First-principles data

Q: What does HSE06-D3//r2SCAN+rVV10 give for Cr(CO)6 adsorbed on amorphous Al2O3 with 7.2 OH per nm² (coverage 0.90 per nm², intact) (remark: not checked against measurements; one small patch, and a learned potential made the glass; the surface is metastable, as it has a lower form; a bond of the surface opens)?
A: The electronic adsorption energy ΔE_ads, exothermic negative is -0.88 eV.

Q: What does HSE06-D3//r2SCAN+rVV10 give for H2O2/Si(100)-(2×1)-H (one H bonded to each dimer atom) (0.85 intact molecules per nm²) (remark: not checked against measurements; at best metastable, as a reacted form is lower in r2SCAN+rVV10)?
A: The electronic adsorption energy ΔE_ads, exothermic negative is -0.27 eV.

Q: What does CCSD(T)-corrected RPA+rSE//r2SCAN+rVV10 give for aniline adsorbed on amorphous SiO2 with 4.1 OH per nm² (0.69 intact molecules per nm²) (remark: this method missed its lab check; one small patch, and a learned potential made the glass; the surface is metastable, as it has a lower form)?
A: The electronic adsorption energy ΔE_ads, exothermic negative is -0.99 eV.

Q: What does optB88-vdW//rev-vdW-DF2 give for Si2H6 on O-precovered Ru(0001) (11.8 O/nm²) (simulation cell of 1.02 nm² in the surface plane) (remark: the same calculation in rev-vdW-DF2 missed its lab check on clean surfaces; it may split as it lands)?
A: The adsorbate binding energy (negative = attractive) is -0.63 eV.

Task: estimate the HSE06-D3//r2SCAN+rVV10 result for XeF2 adsorbed on fluorinated monoclinic HfO2(-111), with 18.3 F per nm² (coverage 0.76 per nm², intact) (remark: not checked against measurements; the surface is metastable, as it has a lower form; a bond of the surface opens).
Answer: electronic adsorption energy ΔE_ads, exothermic negative -0.99 eV

Q: What does HSE06-D3//r2SCAN+rVV10 give for SiH2Cl2 adsorbed on Si0.5Ge0.5(100)-(2×1), with one Cl on each dimer atom (coverage 0.82 per nm², intact) (remark: not checked against measurements; one random arrangement of the alloy)?
A: The electronic adsorption energy ΔE_ads, exothermic negative is -0.32 eV.

Q: What does CCSD(T)-corrected RPA+rSE//r2SCAN+rVV10 give for HF adsorbed on β-Si3N4(0001) with 6.0 Si-H and 6.0 NH per nm² (coverage 0.67 per nm², intact) (remark: not checked against measurements)?
A: The electronic adsorption energy ΔE_ads, exothermic negative is -0.36 eV.

Task: estimate the rev-vdW-DF2 result for adsorbed SiH3N(CH3)2 on tetragonal MoSi2(112) (Si termination, 12.1 O/nm² preadsorbed) (simulation cell of 1.24 nm² in the surface plane) (remark: this method missed its lab check on clean surfaces; the surface itself rearranges; the layer has a lower arrangement that the search missed; may include a further rebuilding of the surface).
Answer: adsorbate binding energy (negative = attractive) -1.48 eV and E_ads − E_ads(clean surface), positive if weaker -0.20 eV

Q: What does optB88-vdW//rev-vdW-DF2 give for BH2N(CH3)2 adsorbed on the Mo (110) facet (remark: the same calculation in rev-vdW-DF2 missed its lab check)?
A: The adsorbate binding energy (negative = attractive) is -2.39 eV and the E_f (vs. BH3(g), NH3(g), CH4(g), H2(g)) is -2.19 eV.

Task: estimate the HSE06-D3//r2SCAN+rVV10 result for hydroxylated anatase TiO2(001) (4.7 terminal OH per nm²) with adsorbed TaF5 (0.78 intact molecules per nm²) (remark: not checked against measurements; partly dissociated, with a bond stretched by over 18%; the real surface's reconstruction is left out; counts from the monomer, though the vapour can be largely dimers; a bond of the surface opens).
Answer: electronic adsorption energy ΔE_ads, exothermic negative -2.18 eV

Task: estimate the rev-vdW-DF2//r2SCAN+rVV10 result for ZrCp(NMe2)3 adsorbed on hydroxylated wurtzite ZnO(10-10), with 3.0 terminal OH, 3.0 bridging OH and 3.0 H2O per nm² (coverage 0.75 per nm², intact) (remark: not checked against measurements; at best metastable, as a reacted form is lower in r2SCAN+rVV10).
Answer: electronic adsorption energy ΔE_ads, exothermic negative -0.77 eV

Task: estimate the rev-vdW-DF2 result for iPrOH adsorbed on bare θ-TaN(0001), ending in Ta (1.12 intact molecules per nm²) (remark: the same calculation in r2SCAN+rVV10 missed its lab check; the surface is metastable, as it has a lower form; at best metastable, as a reacted form is lower in r2SCAN+rVV10).
Answer: electronic adsorption energy ΔE_ads, exothermic negative -1.13 eV

Task: estimate the rev-vdW-DF2 result for Al(C2H5)2F adsorbed on Al/Ni-terminated NiAl(110) (remark: this method missed its lab check).
Answer: adsorbate binding energy (negative = attractive) -1.48 eV and reaction energy to form it from solid aluminum and gaseous CH4, HF and H2 0.03 eV